At the DFT-r2SCAN level, a Pb-on-In substitution (Pb_In) (16-fold site) in rhombohedral In6Al7 (No. 166) (1 in 24) shows a doped-site bond distance d_avg, averaged over the 16 nearest neighbours of 3.380 Å and a per-atom volume change ΔV/V0 of 0.727 %.

At the DFT-r2SCAN level, a Ta-on-Sr substitution (Ta_Sr) in tetragonal SrCa2Ga2 (No. 139) (1 in 5) shows a doped-site bond distance d_avg, averaged over the 16 nearest neighbours of 3.620 Å and a per-atom volume change ΔV/V0 of -6.920 %.

According to DFT-PBEsol, La substituting for Y in Y2Pt3NiGe4 (C222) (1 in 6) has a doped-site bond distance d_avg, averaged over the 16 nearest neighbours of 3.264 Å and a per-atom volume change ΔV/V0 of 1.504 %.

According to DFT-PBEsol, a Hf-on-Ba substitution (Hf_Ba) in monoclinic BaAu3Si (No. 12) (1 in 6) has a doped-site bond distance d_avg, averaged over the 16 nearest neighbours of 3.280 Å and a per-atom volume change ΔV/V0 of -1.192 %.